{"formula": "chromium at the Σ7 (21-30)[0001] symmetric tilt grain boundary in hcp ruthenium", "case": "X_Ru substitutional at the GB, distance to GB plane 3.1 Å, one X atom per 0.61 nm²", "xc": "r²SCAN", "remark": "this method missed its lab check", "E_seg relative to a substitutional site in bulk Ru (negative if bound) [eV]": -0.15}
{"formula": "molybdenum at the (0001)/(0001) ruthenium–titanium coincidence interface", "case": "substituting on the most open Ru site, one solute atom per 1.01 nm², matched at 16:13 surface cells, rotated by 13.9°, Ti strained by 2.2% and 2.2%", "xc": "r²SCAN", "remark": "not checked against measurements; an idealized interface, with no sites tried inside the Ti", "E_seg relative to a substitutional site in bulk Ru (negative if bound) [eV]": 0.42}
{"formula": "W at the coincidence-site interface formed by Ru(0001) and WC-structure TaN(0001) with Ta termination", "case": "one impurity atom per 1.01 nm², near-coincidence match of 16:13 surface cells, in-plane rotation 13.9°, misfit accommodated by straining TaN 2.2% and 2.2%", "xc": "RPBE", "remark": "not checked against measurements; an idealized interface, with no sites tried inside the TaN", "minimum segregation energy over all sites, relative to a substitutional site in bulk Ru (negative if bound) [eV]": -0.12}
{"formula": "P at the Ru(0001)/Si-terminated 3C-SiC(111) coincidence interface", "case": "most compressed Ru site substituted (one solute per 0.76 nm²), 4:3 commensurate cells, misorientation 30°, SiC strains 1.4% and 1.4%", "xc": "r²SCAN", "remark": "not checked against measurements; an idealized interface, with no sites tried inside the SiC", "E_seg relative to a substitutional site in bulk Ru (negative if bound) [eV]": -0.06}
{"formula": "Mo at the coincidence interface of Ru(0001) with Al-terminated α-Al2O3(0001)", "case": "one impurity atom per 0.76 nm², near-coincidence match of 3:1 surface cells, in-plane rotation 30°, misfit accommodated by straining Al2O3 -1.6% and -1.6%", "xc": "GGA-PBEsol", "remark": "not checked against measurements; an idealized interface, with no sites tried inside the Al2O3; the cell's two interfaces act on each other across the thin layer", "minimum segregation energy over all sites, relative to a substitutional site in bulk Ru (negative if bound) [eV]": -0.34}
{"formula": "Si at the Ru(0001)/TiN(111) coincidence interface with N-terminated TiN", "case": "one impurity atom per 1.01 nm², near-coincidence match of 16:13 surface cells, in-plane rotation 13.9°, misfit accommodated by straining TiN 0.3% and 0.3%", "xc": "r²SCAN", "remark": "not checked against measurements; an idealized interface, with no sites tried inside the TiN", "minimum segregation energy over all sites, relative to a substitutional site in bulk Ru (negative if bound) [eV]": -0.54}
{"formula": "Ag at the coincidence interface between Ru(0001) and β-Si3N4(0001)", "case": "one impurity atom per 1.58 nm², near-coincidence match of 25:3 surface cells, in-plane rotation 30°, misfit accommodated by straining Si3N4 2.6% and 2.6%", "xc": "GGA-PBEsol", "remark": "not checked against measurements; an idealized interface, with no sites tried inside the Si3N4", "minimum segregation energy over all sites, relative to a substitutional site in bulk Ru (negative if bound) [eV]": -1.48}
{"formula": "Si at the coincidence interface between Ru(0001) and bcc Ta(110)", "case": "substituting on the most compressed Ru site, one solute atom per 0.76 nm², matched at 6:5 surface cells, rotated by 19.5°, Ta strained by 0.2% and -1.8%", "xc": "r²SCAN", "remark": "not checked against measurements; an idealized interface, with no sites tried inside the Ta", "E_seg relative to a substitutional site in bulk Ru (negative if bound) [eV]": -0.04}
{"formula": "W at the coincidence boundary between Ru (0001) and hexagonal wurtzite AlN (000-1) terminated by N", "case": "solute replacing Ru, d = 1.0 Å from the interface plane, solute density 1/0.76 nm⁻², coincidence cell 4:3, twist 30°, ε(AlN) = 0.5%, 0.5%", "xc": "r²SCAN", "remark": "not checked against measurements; an idealized interface, with no sites tried inside the AlN", "E_seg relative to a substitutional site in bulk Ru (negative if bound) [eV]": -0.09}
{"formula": "W at the coincidence interface of Ru(0001) with two sheets of graphene", "case": "one solute atom per 0.82 nm², matched at 13:16 surface cells, rotated by 13.9°, graphene strained by -1% and -1%", "xc": "rev-vdW-DF2", "remark": "not checked against measurements; an idealized interface, with no sites tried inside the graphene", "minimum segregation energy over all sites, relative to a substitutional site in bulk Ru (negative if bound) [eV]": -0.36}